First-principles data

Crystal  Symmetry  Case  Method  Remark  Result
magnesium monoxide  -  Li_Mg  r2SCAN  -  unpaired electron number in the q = 0 state 1; unpaired electron number in the q = -1 state 0.0
C-type yttrium sesquioxide  -  Taᵢ  r2SCAN  the spin is unsure; a lower state may be missing  unpaired electron number in the q = +5 state 0.0; unpaired electron number in the q = +4 state 1; unpaired electron number in the q = +3 state 2; unpaired electron number in the q = +2 state 3; unpaired electron number in the q = +1 state 2; unpaired electron number in the q = 0 state 1
3C-carborundum  F4̄3m  S_C  r2SCAN  -  unpaired electron number in the q = +2 state 0.0; unpaired electron number in the q = +1 state 1; S local moment for q = +1 (PAW sphere) 0.01 Bohr magnetons
ordered Sc₀.₁₂₅Al₀.₈₇₅N  Cm  Zr_Al, ordered alloy, Wyckoff position 2a, coordinated by 4 N at an average distance of 1.91 Å  r2SCAN  the spin is unsure  unpaired electron number in the q = +1 state 0.0; unpaired electron number in the q = 0 state 1; Zr local moment for q = 0 (PAW sphere) 0.26 Bohr magnetons
elemental silicon  -  N_Si  r2SCAN  -  unpaired electron number in the q = 0 state 1; unpaired electron number in the q = -1 state 0.0; N local moment for q = 0 (PAW sphere) 0.06 Bohr magnetons
bixbyite diindium trioxide  Ia3̄  Taᵢ  r2SCAN  a lower state may be missing; the spin is unsure  unpaired electron number in the q = +5 state 0.0; unpaired electron number in the q = +4 state 1
rhombohedral YOF  R-3m  Mg on Y's site  r2SCAN  -  unpaired electron number in the q = +2 state 1; unpaired electron number in the q = +1 state 0.0; unpaired electron number in the q = -1 state 0.0; Mg local moment for q = +2 (PAW sphere) 0.00 Bohr magnetons
tetragonal barium metatitanate  -  Fe_Ba  r2SCAN  the perfect host is probably unstable at 0 K  unpaired electron number in the q = +2 state 4; unpaired electron number in the q = +1 state 3; unpaired electron number in the q = 0 state 4; Fe local moment for q = +2 (PAW sphere) 3.20 Bohr magnetons; Fe local moment for q = +1 (PAW sphere) 2.74 Bohr magnetons; Fe local moment for q = 0 (PAW sphere) 3.57 Bohr magnetons
aluminium nitride  -  Pt_Al  r2SCAN  the spin is unsure  unpaired electron number in the q = +3 state 0.0; unpaired electron number in the q = +2 state 1; unpaired electron number in the q = +1 state 2; unpaired electron number in the q = 0 state 3; unpaired electron number in the q = -1 state 2; unpaired electron number in the q = -2 state 1
orthorhombic tritantalum pentanitride  -  Wᵢ  r2SCAN  the spin is unsure; a lower state may be missing  unpaired electron number in the q = +6 state 0.0; unpaired electron number in the q = +3 state 1; unpaired electron number in the q = +2 state 0.0; W local moment for q = +3 (PAW sphere) 0.56 Bohr magnetons
m-hafnium(IV) oxide  -  N_O, 4e site, 3 Hf + 1 O neighbors, mean distance 2.19 Å  r2SCAN  the spin is unsure  unpaired electron number in the q = +5 state 0.0; unpaired electron number in the q = +4 state 1; unpaired electron number in the q = +2 state 1; unpaired electron number in the q = 0 state 1; unpaired electron number in the q = -1 state 0.0; N local moment for q = +4 (PAW sphere) 0.39 Bohr magnetons
AlSb  F-43m  interstitial P  r2SCAN+rVV10  the spin is unsure; a lower state may be missing  unpaired electron number in the q = +1 state 0.0; unpaired electron number in the q = 0 state 1; unpaired electron number in the q = -1 state 0.0; P local moment for q = 0 (PAW sphere) 0.08 Bohr magnetons
ordered Ga₀.₁₂₅Al₀.₈₇₅N  Cm  Cl_N, ordered alloy, site 4b, coordination 3 Al + 1 Ga, mean host bond length 1.90 Å  r2SCAN  -  unpaired electron number in the q = +1 state 1; Cl local moment for q = +1 (PAW sphere) 0.00 Bohr magnetons
α-aluminum(III) oxide  -  Auᵢ  r2SCAN  the spin is unsure; a lower state may be missing; the guest may have taken a host atom's site  unpaired electron number in the q = +5 state 0.0; unpaired electron number in the q = +4 state 1; unpaired electron number in the q = +3 state 2; unpaired electron number in the q = +2 state 1; unpaired electron number in the q = +1 state 0.0; Au local moment for q = +4 (PAW sphere) 0.40 Bohr magnetons
InAl7N8  Cm  Cl on N's site, an ordered alloy, on the 2a site with 4 Al neighbours at a mean 1.94 Å  r2SCAN  a lower state may be missing  unpaired electron number in the q = +2 state 0.0; unpaired electron number in the q = +1 state 1
corundum-type gallium sesquioxide  -  Pd_Ga  r2SCAN  the spin is unsure  unpaired electron number in the q = +1 state 0.0; unpaired electron number in the q = 0 state 1; unpaired electron number in the q = -1 state 2; Pd local moment for q = 0 (PAW sphere) 0.61 Bohr magnetons; Pd local moment for q = -1 (PAW sphere) 1.35 Bohr magnetons
gallium(III) antimonide  -  Cᵢ  r2SCAN+rVV10  the spin is unsure; a lower state may be missing  unpaired electron number in the q = +1 state 1; unpaired electron number in the q = 0 state 0.0; unpaired electron number in the q = -1 state 1; C local moment for q = +1 (PAW sphere) 0.40 Bohr magnetons; C local moment for q = -1 (PAW sphere) 0.10 Bohr magnetons
h-BN  P63/mmc  Ba on B's site  r2SCAN+rVV10  the spin is unsure  unpaired electron number in the q = +1 state 2; unpaired electron number in the q = 0 state 1; unpaired electron number in the q = -1 state 0.0
bromellite (beryllium monoxide)  -  Hf_Be  r2SCAN  the spin is unsure  unpaired electron number in the q = +2 state 0.0; unpaired electron number in the q = +1 state 1; unpaired electron number in the q = 0 state 2; unpaired electron number in the q = -1 state 1; unpaired electron number in the q = -3 state 1; unpaired electron number in the q = -4 state 0.0
wurtzite cadmium(II) selenide  -  Ruᵢ  r2SCAN+rVV10  the spin is unsure; a lower state may be missing  unpaired electron number in the q = +2 state 0.0; unpaired electron number in the q = +1 state 3; unpaired electron number in the q = 0 state 2; Ru local moment for q = +1 (PAW sphere) 2.52 Bohr magnetons; Ru local moment for q = 0 (PAW sphere) 1.76 Bohr magnetons
ZrO2  P42/nmc  interstitial Li  r2SCAN  a lower state may be missing  unpaired electron number in the q = +1 state 0.0; unpaired electron number in the q = 0 state 1
α-AlF3  R-3c  interstitial Ti  r2SCAN  the spin is unsure; a lower state may be missing; the guest may have taken a host atom's site  unpaired electron number in the q = +4 state 0.0
cubic diamond (carbon)  -  S_C  r2SCAN  -  unpaired electron number in the q = +2 state 0.0; unpaired electron number in the q = +1 state 1; unpaired electron number in the q = 0 state 0.0; unpaired electron number in the q = -1 state 1; S local moment for q = +1 (PAW sphere) 0.17 Bohr magnetons; S local moment for q = -1 (PAW sphere) 0.17 Bohr magnetons
CuAu-ordered Ga₀.₅Al₀.₅As  -  Bi_Ga, ordered alloy  r2SCAN  -  unpaired electron number in the q = +2 state 0.0; unpaired electron number in the q = +1 state 1; unpaired electron number in the q = 0 state 0.0; Bi local moment for q = +1 (PAW sphere) -0.01 Bohr magnetons
zinc-blende InAs  F-43m  Pt on In's site  r2SCAN+rVV10  the spin is unsure  unpaired electron number in the q = +1 state 0.0; unpaired electron number in the q = 0 state 1; Pt local moment for q = 0 (PAW sphere) 0.30 Bohr magnetons
zinc-blende AlAs  F-43m  Sn on Al's site  r2SCAN  -  unpaired electron number in the q = +1 state 0.0; unpaired electron number in the q = 0 state 1
disilicon dinitride oxide  Cmc2₁  Ptᵢ  r2SCAN  the spin is unsure; a lower state may be missing  unpaired electron number in the q = +2 state 0.0; unpaired electron number in the q = +1 state 1; unpaired electron number in the q = 0 state 0.0; unpaired electron number in the q = -2 state 0.0; unpaired electron number in the q = -4 state 0.0; Pt local moment for q = +1 (PAW sphere) 0.71 Bohr magnetons
α-quartz silicon(IV) oxide  -  B_O  r2SCAN  the spin is unsure  unpaired electron number in the q = +3 state 0.0; unpaired electron number in the q = 0 state 1; unpaired electron number in the q = -1 state 2; unpaired electron number in the q = -2 state 1
ordered Hf₀.₅Zr₀.₅O₂  P1̄  Cr_Zr, ordered alloy  r2SCAN  -  unpaired electron number in the q = +2 state 0.0; unpaired electron number in the q = +1 state 1; unpaired electron number in the q = 0 state 2; unpaired electron number in the q = -1 state 3; unpaired electron number in the q = -2 state 4; Cr local moment for q = +1 (PAW sphere) 1.13 Bohr magnetons
trigonal Te  P3121  interstitial C  r2SCAN+rVV10  the spin is unsure; a lower state may be missing  unpaired electron number in the q = +2 state 0.0; unpaired electron number in the q = +1 state 1; unpaired electron number in the q = 0 state 0.0; unpaired electron number in the q = -1 state 1; unpaired electron number in the q = -2 state 0.0; C local moment for q = +1 (PAW sphere) 0.04 Bohr magnetons
alpha-quartz GeO2  P3121  interstitial Cu  r2SCAN  the spin is unsure; a lower state may be missing  unpaired electron number in the q = +2 state 1; unpaired electron number in the q = +1 state 0.0; unpaired electron number in the q = 0 state 1; Cu local moment for q = +2 (PAW sphere) 0.67 Bohr magnetons
cubic strontium titanium trioxide  Pm3̄m  Coᵢ  r2SCAN  a lower state may be missing  unpaired electron number in the q = +4 state 3; unpaired electron number in the q = +3 state 2; unpaired electron number in the q = +2 state 1; unpaired electron number in the q = +1 state 0.0; Co local moment for q = +4 (PAW sphere) 1.86 Bohr magnetons; Co local moment for q = +3 (PAW sphere) 1.66 Bohr magnetons